2H-WSe₂, tungsten–selenium divacancy (V_W–V_Se), 2H, expt. lattice, 0 charge state
functional: r2SCAN meta-GGA
remark: such values missed their lab check, which had only other elements
ΔEB(Se 3d) relative to the perfect crystal (initial state, mean of 4 atoms 4.2 Å from the defect centre): 0.27 eV